Calculated properties

DFT (r2SCAN) gives the (211) surface plane of filled skutterudite LaFe$_4$P$_{12}$ (terminated by P over LaFe (out of LaFe$_2$) and P) a work function of 4.2 eV.
DFT (r2SCAN) predicts that the (0001) surface plane of rhombohedral Zr$_5$In$_2$C$_3$ (R$\bar{3}$m) (terminated by In over Zr and C) has a work function of 4.3 eV.
DFT (r2SCAN) gives the (010) surface plane of orthorhombic CoIrZn$_6$ (Pmm2) (terminated by CoZn over 2 Zn) a work function of 4.7 eV.
DFT (r2SCAN) gives the (10-11) surface of Y2RhSi3 (P63/mmc) (ending in Rh over 3 Si and 4 Y) a work function of 3.8 eV.